Simulation summary

compound, symmetry, system, functional, remark, result
YAl3N4, Cm, "Sc on Y's site, an ordered alloy, in the growth that favours it most, with chemical potentials relative to the elements of -3.33 eV for Sc and -2.89 eV for Y", r²SCAN with HSE06 band edges, the host itself is unstable; the chemical potentials are unsure; not checked against measurements, defect formation energy of the 0 charge state for EF at the valence band edge -0.94 eV; formation energy (EF = Eg/2) -0.94 eV
C-type Dy2O3, -, "platinum interstitial, optimal growth conditions for doping, Pt at 0 eV on a chemical-potential scale where the pure element is 0", r²SCAN with HSE06 band edges, a lower state may be missing; the guest's 4f shell is frozen; not checked against measurements, defect formation energy of the +2 charge state for EF at the valence band edge -0.98 eV; defect formation energy of the +1 charge state for EF at the valence band edge 1.71 eV; defect formation energy of the 0 charge state for EF at the valence band edge 3.78 eV; defect formation energy of the -1 charge state for EF at the valence band edge 8.19 eV; defect formation energy of the -2 charge state for EF at the valence band edge 11.42 eV; defect formation energy of the -3 charge state for EF at the valence band edge 16.92 eV
Al2SbAs, P-4m2, "interstitial P, an ordered alloy, in the growth that favours it most, with chemical potentials relative to the elements of -0.98 eV for P", r²SCAN+rVV10 with HSE06 band edges, a lower state may be missing; an unsure finite-size correction; not checked against measurements, defect formation energy of the +3 charge state for EF at the valence band edge 2.84 eV
alpha-quartz GeO2, P3121, "argon interstitial, optimal growth conditions for doping, Ar at 0 eV on a chemical-potential scale where the pure element is 0", r²SCAN with HSE06 band edges, a lower state may be missing; the guest may have taken a host atom's site; not checked against measurements, defect formation energy of the +2 charge state for EF at the valence band edge 0.12 eV
MgO2Zn, Pmc21, "substitutional manganese on the magnesium site, chemically ordered alloy, growth conditions giving the lowest formation energy, Δμ(Mn) = -0.68 eV, Δμ(Mg) = -2.66 eV with respect to elemental Mn and Mg", r²SCAN with HSE06 band edges, the host itself is unstable; the chemical potentials are unsure; not checked against measurements, defect formation energy of the +2 charge state for EF at the valence band edge -3.11 eV; defect formation energy of the +1 charge state for EF at the valence band edge -2.09 eV; defect formation energy of the 0 charge state for EF at the valence band edge -0.13 eV; formation energy (EF = Eg/2) -0.16 eV
MgSe4Zn3, P-43m, "substitutional vanadium on the magnesium site, chemically ordered alloy, growth conditions giving the lowest formation energy, Δμ(V) = -0.44 eV, Δμ(Mg) = -1.24 eV with respect to elemental V and Mg", r²SCAN with HSE06 band edges, an unsure finite-size correction; not checked against measurements, defect formation energy of the +3 charge state for EF at the valence band edge -0.15 eV
InAl3P4, P-43m, "Pd on In's site, an ordered alloy, in the growth that favours it most, with chemical potentials relative to the elements of -0.79 eV for Pd and -0.4 eV for In", r²SCAN with HSE06 band edges, not checked against measurements, defect formation energy of the +2 charge state for EF at the valence band edge 1.82 eV; defect formation energy of the +1 charge state for EF at the valence band edge 1.96 eV; defect formation energy of the 0 charge state for EF at the valence band edge 2.44 eV; defect formation energy of the -1 charge state for EF at the valence band edge 3.64 eV; defect formation energy of the -2 charge state for EF at the valence band edge 5.59 eV; formation energy (EF = Eg/2) 2.44 eV
CuAu-ordered AlAs2Ga, P-4m2, "manganese interstitial, chemically ordered alloy, growth conditions giving the lowest formation energy, Δμ(Mn) = -0.37 eV with respect to elemental Mn", r²SCAN with HSE06 band edges, a lower state may be missing; not checked against measurements, defect formation energy of the +2 charge state for EF at the valence band edge 0.16 eV; defect formation energy of the +1 charge state for EF at the valence band edge 1.23 eV; defect formation energy of the 0 charge state for EF at the valence band edge 2.86 eV; defect formation energy of the -1 charge state for EF at the valence band edge 5.03 eV; formation energy (EF = Eg/2) 2.01 eV
paraguanajuatite (Bi2Se3), -, "substitutional oxygen on the selenium site, Wyckoff position 6c, coordinated by 3 Bi at an average distance of 2.85 Å, most favourable growth conditions, Δμ_O = -1.69 eV and Δμ_Se = 0 eV relative to the elemental phases", r²SCAN+rVV10 with HSE06 band edges, a lower state may be missing; not checked against measurements, defect formation energy of the 0 charge state for EF at the valence band edge 1.06 eV; formation energy (EF = Eg/2) 1.06 eV
Al7BN8, Cm, "substitutional strontium on the boron site, chemically ordered alloy, growth conditions giving the lowest formation energy, Δμ(Sr) = -1.3 eV, Δμ(B) = -1.72 eV with respect to elemental Sr and B", r²SCAN with HSE06 band edges, the host itself is unstable; the chemical potentials are unsure; not converged with the cell's size; not checked against measurements, defect formation energy of the -1 charge state for EF at the valence band edge 2.64 eV; formation energy (EF = Eg/2) 0.09 eV
As2Se3, C2/m, "manganese interstitial, optimal growth conditions for doping, Mn at -1.78 eV on a chemical-potential scale where the pure element is 0", r²SCAN+rVV10 with HSE06 band edges, a lower state may be missing; not checked against measurements, defect formation energy of the +2 charge state for EF at the valence band edge 0.03 eV; defect formation energy of the +1 charge state for EF at the valence band edge 1.07 eV; defect formation energy of the 0 charge state for EF at the valence band edge 1.93 eV; defect formation energy of the -1 charge state for EF at the valence band edge 2.47 eV; defect formation energy of the -2 charge state for EF at the valence band edge 4.44 eV; formation energy (EF = Eg/2) 1.09 eV
stibnite Sb2S3, Pnma, "As on S's site, on the 4c site with 3 Sb neighbours at a mean 2.72 Å, with the pure elements as reservoirs", HSE, an unsure finite-size correction; not checked against measurements, defect formation energy of the +5 charge state for EF at the valence band edge -1.98 eV
S3SeZn4, P-43m, "substitutional manganese on the zinc site, chemically ordered alloy, growth conditions giving the lowest formation energy, Δμ(Mn) = -2.07 eV, Δμ(Zn) = -1.65 eV with respect to elemental Mn and Zn", r²SCAN with HSE06 band edges, not checked against measurements, defect formation energy of the 0 charge state for EF at the valence band edge 0.15 eV; defect formation energy of the -1 charge state for EF at the valence band edge 3.72 eV; formation energy (EF = Eg/2) 0.15 eV
GaAlSb2, P-4m2, "Br on Sb's site, an ordered alloy, in the growth that favours it most, with chemical potentials relative to the elements of -1.64 eV for Br and -0.41 eV for Sb", r²SCAN+rVV10 with HSE06 band edges, not checked against measurements, defect formation energy of the +2 charge state for EF at the valence band edge 0.99 eV; defect formation energy of the +1 charge state for EF at the valence band edge 1.77 eV; defect formation energy of the 0 charge state for EF at the valence band edge 2.61 eV; defect formation energy of the -1 charge state for EF at the valence band edge 3.72 eV; defect formation energy of the -2 charge state for EF at the valence band edge 5.25 eV; formation energy (EF = Eg/2) 2.08 eV
alpha-GeSe, Pnma, "vanadium (V, which isn't a vacancy) on Ge's site, in the growth that favours it most, with chemical potentials relative to the elements of -1.89 eV for V and 0 eV for Ge", r²SCAN+rVV10 with HSE06 band edges, not checked against measurements, defect formation energy of the 0 charge state for EF at the valence band edge 1.24 eV; defect formation energy of the -1 charge state for EF at the valence band edge 2.58 eV; defect formation energy of the -2 charge state for EF at the valence band edge 3.92 eV; formation energy (EF = Eg/2) 1.24 eV
Pb2ZrTiO6, R3m, "vanadium (V, which isn't a vacancy) on Pb's site, on the 3a site with 9 O neighbours at a mean 2.77 Å, in the growth that favours it most, with chemical potentials relative to the elements of -3.65 eV for V and 0 eV for Pb", r²SCAN with HSE06 band edges, a lower state may be missing; not checked against measurements, defect formation energy of the -1 charge state for EF at the valence band edge 7.03 eV
CdMg3Te4, P-43m, "substitutional carbon on the magnesium site, chemically ordered alloy, growth conditions giving the lowest formation energy, Δμ(C) = 0 eV, Δμ(Mg) = -1.96 eV with respect to elemental C and Mg", r²SCAN+rVV10 with HSE06 band edges, an unsure finite-size correction; not checked against measurements, defect formation energy of the -3 charge state for EF at the valence band edge 12.44 eV; defect formation energy of the -4 charge state for EF at the valence band edge 15.83 eV
Al4Sb3As, P-43m, "Cl on As's site, an ordered alloy, in the growth that favours it most, with chemical potentials relative to the elements of -2.47 eV for Cl and -1.22 eV for As", r²SCAN+rVV10 with HSE06 band edges, not checked against measurements, defect formation energy of the +2 charge state for EF at the valence band edge 0.84 eV; defect formation energy of the +1 charge state for EF at the valence band edge 1.82 eV; defect formation energy of the 0 charge state for EF at the valence band edge 2.51 eV; defect formation energy of the -2 charge state for EF at the valence band edge 5.98 eV; formation energy (EF = Eg/2) 2.26 eV
A-La2O3, -, "tantalum interstitial, μi = μi(pure element) for every species", HSE, a lower state may be missing; a hybrid suits this metal reservoir poorly; not checked against measurements, defect formation energy of the 0 charge state for EF at the valence band edge 6.02 eV; defect formation energy of the -1 charge state for EF at the valence band edge 10.76 eV
sinoite (N2OSi2), -, "substitutional phosphorus on the silicon site, growth conditions chosen to minimise the dopant's formation energy, chemical potentials of 0 eV (P) and -1.69 eV (Si) referenced to the elements", r²SCAN with HSE06 band edges, an unsure finite-size correction; not checked against measurements, defect formation energy of the -3 charge state for EF at the valence band edge 19.28 eV
MgSe8Zn7, F-43m, "substitutional silver on the zinc site, chemically ordered alloy, 4b position with a first shell of 4 Se at a mean radius of 2.47 Å, growth most favourable to this defect, μ − μ_element = -0.18 eV for Ag and -1.66 eV for Zn", r²SCAN with HSE06 band edges + a polaron self-interaction correction, not checked against measurements, defect formation energy of the 0 charge state for EF at the valence band edge 0.73 eV
beta-N4Si3, -, "substitutional gadolinium on the silicon site, μi = μi(pure element) for every species", HSE, the guest's 4f shell is frozen; not checked against measurements, defect formation energy of the -3 charge state for EF at the valence band edge 16.45 eV
AlGa3P4, P-43m, "substitutional carbon on the phosphorus site, chemically ordered alloy, growth conditions giving the lowest formation energy, Δμ(C) = 0 eV, Δμ(P) = -1.05 eV with respect to elemental C and P", r²SCAN with HSE06 band edges + a hydrogenic model with r²SCAN's band mass, not checked against measurements, defect formation energy of the 0 charge state for EF at the valence band edge 2.27 eV
tetragonal BaTiO3, P4mm, "Ca on Ti's site, in the growth that favours it most, with chemical potentials relative to the elements of -5.31 eV for Ca and -8.88 eV for Ti", r²SCAN with HSE06 band edges, the perfect host is probably unstable at 0 K; not checked against measurements, defect formation energy of the 0 charge state for EF at the valence band edge 2.64 eV; defect formation energy of the -2 charge state for EF at the valence band edge 3.37 eV; formation energy (EF = Eg/2) 0.06 eV
wurtzite BeO, -, "tantalum interstitial, optimal growth conditions for doping, Ta at 0 eV on a chemical-potential scale where the pure element is 0", r²SCAN with HSE06 band edges, a lower state may be missing; the guest may have taken a host atom's site; not checked against measurements, defect formation energy of the +1 charge state for EF at the valence band edge 8.80 eV
C-type O3Sc2, -, "tantalum interstitial, optimal growth conditions for doping, Ta at 0 eV on a chemical-potential scale where the pure element is 0", r²SCAN with HSE06 band edges, a lower state may be missing; an unsure finite-size correction; not checked against measurements, defect formation energy of the +5 charge state for EF at the valence band edge -11.09 eV; defect formation energy of the +4 charge state for EF at the valence band edge -8.55 eV; defect formation energy of the +3 charge state for EF at the valence band edge -5.37 eV; formation energy (EF = Eg/2) 2.83 eV
baddeleyite-type HfO2, -, "substitutional molybdenum on the hafnium site, μi = μi(pure element) for every species", HSE, a hybrid suits this metal reservoir poorly; not checked against measurements, defect formation energy of the -4 charge state for EF at the valence band edge 26.79 eV
B1 PbS, -, "substitutional yttrium on the lead site, growth conditions chosen to minimise the dopant's formation energy, chemical potentials of -4.07 eV (Y) and 0 eV (Pb) referenced to the elements", r²SCAN+rVV10 with HSE06 band edges, not checked against measurements, defect formation energy of the +1 charge state for EF at the valence band edge -0.63 eV; formation energy (EF = Eg/2) -0.23 eV
HfO4Zr, P-1, "substitutional barium on the hafnium site, chemically ordered alloy, growth conditions giving the lowest formation energy, Δμ(Ba) = -5.74 eV, Δμ(Hf) = -9.21 eV with respect to elemental Ba and Hf", r²SCAN with HSE06 band edges, not converged with the cell's size; not checked against measurements, defect formation energy of the 0 charge state for EF at the valence band edge 5.74 eV; defect formation energy of the -2 charge state for EF at the valence band edge 8.64 eV; formation energy (EF = Eg/2) 3.26 eV
MgSe2Zn, P-4m2, "tantalum interstitial, chemically ordered alloy, growth conditions giving the lowest formation energy, Δμ(Ta) = -0.11 eV with respect to elemental Ta", r²SCAN+rVV10 with HSE06 band edges, a lower state may be missing; not checked against measurements, defect formation energy of the +2 charge state for EF at the valence band edge 0.65 eV; defect formation energy of the +1 charge state for EF at the valence band edge 2.68 eV; defect formation energy of the 0 charge state for EF at the valence band edge 5.24 eV; defect formation energy of the -1 charge state for EF at the valence band edge 8.19 eV; defect formation energy of the -2 charge state for EF at the valence band edge 11.38 eV; formation energy (EF = Eg/2) 3.59 eV
InAl3As4, P-43m, "Li on Al's site, an ordered alloy, in the growth that favours it most, with chemical potentials relative to the elements of -1.14 eV for Li and -1.23 eV for Al", r²SCAN with HSE06 band edges, not checked against measurements, defect formation energy of the +2 charge state for EF at the valence band edge 2.34 eV; defect formation energy of the 0 charge state for EF at the valence band edge 2.19 eV; defect formation energy of the -2 charge state for EF at the valence band edge 3.10 eV; formation energy (EF = Eg/2) 0.95 eV
sphalerite-type CdTe, -, "fluorine interstitial, optimal growth conditions for doping, F at -3.29 eV on a chemical-potential scale where the pure element is 0", r²SCAN+rVV10 with HSE06 band edges, a lower state may be missing; not checked against measurements, defect formation energy of the +1 charge state for EF at the valence band edge 1.21 eV; defect formation energy of the -1 charge state for EF at the valence band edge 1.49 eV; formation energy (EF = Eg/2) 0.70 eV